Computed values

At the r²SCAN level, the potassium lanthanum silicide KLaSi [P4/nmm] shows a volumetric mass density of 2.92 g/cm3, an E_hull (compound itself excluded from the hull) of 280 meV per atom, a cohesive energy of the solid of 3.41 eV per atom and a density of states at the Fermi level of 0.28 per eV per atom.

At the r²SCAN level, the manganese copper germanide Mn₄CuGe [P4/mmm] shows a volumetric mass density of 6.99 g/cm3, an E_hull (compound itself excluded from the hull) of 69 meV per atom, a cohesive energy of the solid of 3.53 eV per atom and a density of states at the Fermi level of 0.41 per eV per atom.

According to r²SCAN+U+rVV10, α-V2O5 [Pmmn] has a volumetric mass density of 3.49 g/cm3 and an E_hull (compound itself excluded from the hull) of 5 meV per atom. Experiment gives it a density of 3.357 g/cm³.

At the r²SCAN+rVV10 level, silver dichloride [C2/m] shows a volumetric mass density of 4.14 g/cm3 and a cohesive energy of the solid of 2.50 eV per atom.

According to r²SCAN+U, MoAl₂BO₆ [Pnma] has a volumetric mass density of 4.64 g/cm3 and an E_hull (compound itself excluded from the hull) of 61 meV per atom.

At the r²SCAN level, GaNb4S8 [F-43m] shows a volumetric mass density of 4.59 g/cm3, an E_hull (compound itself excluded from the hull) of 22 meV per atom, a cohesive energy of the solid of 5.21 eV per atom and a density of states at the Fermi level of 0.50 per eV per atom.

According to r²SCAN, ScIO₇Se [P3] has a volumetric mass density of 3.68 g/cm3, an E_hull (compound itself excluded from the hull) of 21 meV per atom and a cohesive energy of the solid of 4.12 eV per atom.

At the r²SCAN level, the Pd-Pt-Cu-Hg compound Pd₂PtCuHg₂ [P4mm] shows a volumetric mass density of 15.03 g/cm3, an E_hull (compound itself excluded from the hull) of 44 meV per atom, a cohesive energy of the solid of 3.28 eV per atom and a density of states at the Fermi level of 0.25 per eV per atom.

According to r²SCAN, the Fe-Al-Sn compound Fe₂AlSn [P6mm] has a volumetric mass density of 6.49 g/cm3, an E_hull (compound itself excluded from the hull) of 132 meV per atom, a cohesive energy of the solid of 4.08 eV per atom and a density of states at the Fermi level of 0.34 per eV per atom.

At the r²SCAN+rVV10 level, the cesium thallium iron oxide CsTlFe₂O₄ [P1] shows a volumetric mass density of 5.62 g/cm3, an E_hull (compound itself excluded from the hull) of 57 meV per atom and a cohesive energy of the solid of 4.60 eV per atom.

At the r²SCAN+U level, BaCuFeO3 [Cmce] shows a volumetric mass density of 5.05 g/cm3 and an E_hull (compound itself excluded from the hull) of 25 meV per atom.

According to r²SCAN+rVV10, Au₅SbS₄ [P4/mmm] has a volumetric mass density of 9.70 g/cm3, an E_hull (compound itself excluded from the hull) of 148 meV per atom, a cohesive energy of the solid of 3.39 eV per atom and a density of states at the Fermi level of 0.27 per eV per atom.